Simulation summary

ZnB2O4 in I-42d, no. 122 by r2SCAN => density 3.93 g/cm³, energy above competing phases 49 meV/atom, cohesive energy 5.91 eV/atom; vs observed: ZnB2O4 (phase not stated): density 4.2 g/cm³ (single crystal)
ReMg2O4 in Imm2, no. 44 by r2SCAN => density 6.52 g/cm³, energy above competing phases 33 meV/atom, cohesive energy 5.56 eV/atom
AlFe2Sc4Si3 in Cm, no. 8 by r2SCAN => density 3.93 g/cm³, states at Fermi level 0.421 per eV per atom
HgMn2O4 in I41/a by r2SCAN+U => density 7.23 g/cm³
RbSbTeO6 in Imma, no. 74 by r2SCAN => density 5.42 g/cm³, energy above competing phases -93 meV/atom, cohesive energy 4.03 eV/atom
ReHfSr2O6 in P2_1/c, no. 14 by r2SCAN => density 8.09 g/cm³, energy above competing phases 34 meV/atom
ordered CsI0.25Cl0.75 in P4/mmm, no. 123 by r2SCAN+rVV10 => density 4.28 g/cm³, energy above competing phases 17 meV/atom, cohesive energy 3.25 eV/atom
Os4GdGeSi in Cmmm, no. 65 by r2SCAN => density 15.12 g/cm³, energy above competing phases 56 meV/atom, cohesive energy 6.80 eV/atom, states at Fermi level 0.55 per eV per atom
Al2NiCo in P4/mmm, no. 123, no spin by r2SCAN => density 6.19 g/cm³, cohesive energy 4.73 eV/atom, states at Fermi level 0.49 per eV per atom
ScTlCs2F6 in Fm-3m, no. 225 by r2SCAN+rVV10 => density 5.20 g/cm³, energy above competing phases 1 meV/atom, cohesive energy 4.72 eV/atom
CrBaO2 in Cmcm, no. 63 by r2SCAN => density 5.46 g/cm³, cohesive energy 5.20 eV/atom
SnThLa2Se3 in Cc, no. 9 by r2SCAN+rVV10 => density 7.49 g/cm³, cohesive energy 5.57 eV/atom
Cs2PdAs2 in Cmcm by r2SCAN+rVV10 => density 5.23 g/cm³, cohesive energy 3.08 eV/atom
In3Ni2Sr in P6/mmm, no. 191 by PBE => density 6.99 g/cm³, energy above competing phases 94 meV/atom, cohesive energy 3.21 eV/atom, states at Fermi level 0.71 per eV per atom
CrAu2O4 in I4_1/a, no. 88 by PBE => density 1.80 g/cm³, energy above competing phases 62 meV/atom, cohesive energy 4.14 eV/atom
Tl3Li5Br12 in P-1, no. 2 by r2SCAN+rVV10 => density 5.04 g/cm³, energy above competing phases 33 meV/atom, cohesive energy 2.81 eV/atom